Computed values

EAM (force field) predicts that Pd5Pt3 (space group Cmm2, #35) has a lowest optical phonon at the zone centre (negative if imaginary) of 80.57 cm⁻¹.
PET-OMat-S (machine-learned potential) gives MoGe (space group P2_13, #198) a lowest optical phonon at the zone centre (negative if imaginary) of 112.2 cm⁻¹.